Computed values

Compound  Symmetry  Case  Functional  Remark  Mean atomic volume [A^3/atom]
Ca5VO6  C2/m  uniaxial strain ε = +1% along [010]  hybrid DFT (HSE06)  not the ground state  13